| compound | symmetry | theory | volume [Å³/atom] |
|---|---|---|---|
| monoclinic Ca3SiN3F | C2/c | DFT-r2SCAN | 13.7 |